Computed values

SnSiO4 (P2) by PET-OMat-S (machine-learned potential) => atomic volume 15.8 Å^3/atom
Cd2SSe (Cm) by PBEsol => average Cd-site bond length (4 nearest neighbors) 2.582 Å